We ran r2SCAN+U and HSE06 on MgFeCr4O8 in Cm, no. 8 (remark: signs depend on the cell's orientation) and found that its piezoelectric tensor component e31 is -0.14 C/m2, its piezoelectric tensor component e32 is -0.03 C/m2, its piezoelectric tensor component e33 is 0.16 C/m2 and its piezoelectric tensor component e35 is 0.09 C/m2.